formula  symmetry  system  method  remark  result
TiTaMo2  No. 123  Sc incorporated on the Ta sublattice (Sc_Ta), 1 in 8  DFT-PBEsol  -  substitution energy 1.35 eV
BaSrTiSe4  No. 11  neutral Ba monovacancy (V_Ba), 28-atom cell  N12  -  calculated widest gap near the Fermi level 1.655 eV; calculated gap between filled and empty levels 0.000 eV
MgScIr2Ga2  -  (11-20)-oriented film, about 9 Å thick  HISS  doubtful  density of states within about 0.2 eV of the Fermi level 0.332 states/eV per atom
Zr3Rh2AuAl3  No. 189  (10-10)-oriented surface, 12.5 Å film  MS-B86bl  -  density of states within about 0.2 eV of the Fermi level 0.617 states/eV per atom
Ga4NP2Sb  No. 156  (11-20)-oriented surface, 9.5 Å film  r²SCAN+D3(BJ)-ATM  -  surface energy 0.17 J/m²
CsCrTe2  No. 160  neutral Te-on-Cr antisite defect (Te_Cr), 28-atom cell  PBEsol+DMFT  -  largest lasting moment of a d shell in the paramagnet 3.616 μB; largest instantaneous moment of a d shell 3.790 μB
BaCu2O3  No. 65  -  hybrid DFT (HSE06)  -  density of states within about 0.4 eV of the Fermi level 0.238 states/eV per atom
RuSe2  No. 12  two-dimensional crystal, 1 layer  HSE06+D3  -  cleavage energy 0.33 J/m²